DFT results

[r2SCAN+U] calcite-type iron borate: density = 4.23 g/cm³, energy above competing phases = -20 meV/atom [experiment: density 4.28 g/cm³ (trigonal, 298 K, X-ray density)]
[PBEsol] ordered W₀.₅Mo₀.₅Fe (space group R3m, No. 160): density = 12.78 g/cm³, energy above competing phases = 10 meV/atom, states at Fermi level = 0.88 per eV per atom